[r²SCAN on HSE06 geometries] 3C-carborundum, zinc dopant on a silicon site (ZnSi), 3C polytype, charge +1, spin 3/2, about Td symmetry, nucleus: C with 3 Si at 1.87 Å and 1 Zn at 2.07 Å, with the most spin, mean of 4 alike (remark: in a test radical the isotropic part was over 25% off the all-electron value): carbon-13 contact hyperfine coupling = 19.1 MHz, b(¹³C) (where A∥ = a + 2b) = 11.3 MHz
[r²SCAN on HSE06 geometries] cubic diamond (carbon), oxygen–boron defect pair (OC–BC), charge 0, spin 1/2, about Cs symmetry, nucleus: C with 4 C at 1.48 to 1.55 Å, 1.48 Å from the atom with the most spin (remark: in a test radical the isotropic part was over 25% off the all-electron value): carbon-13 contact hyperfine coupling = -28.4 MHz, b(¹³C) (where A∥ = a + 2b) = 1.07 MHz